HSE06 gives neutral H in an interstitial position in ordered Cd₂Sn₀.₅Ge₀.₅O₄ in C2/m (28-atom supercell, referenced to the pure elements) (remark: doubtful: it includes the strain energy of another functional's geometry) a formation energy E_f of 0.5 eV.

HSE06 gives a neutral native Zn interstitial in Zn₆STe₅ in Pm (24-atom supercell, referenced to the pure elements) (remark: doubtful: it includes the strain energy of another functional's geometry) a formation energy E_f of 2.7 eV.

MACE-MPA-0 (machine-learned potential) predicts that a neutral Zn-on-Be antisite (site 1 of 2) in Be2ZnTe3 in Cc (36-atom cell, from the pure elements) has a formation energy E_f of -0.1 eV.

r2SCAN+D3(BJ)-ATM gives a neutral missing Cl atom in ZrCl₂I₂ in P2/c (30-atom supercell, referenced to the pure elements) (remark: doubtful: it includes the strain energy of another functional's geometry) a formation energy E_f of 4.0 eV.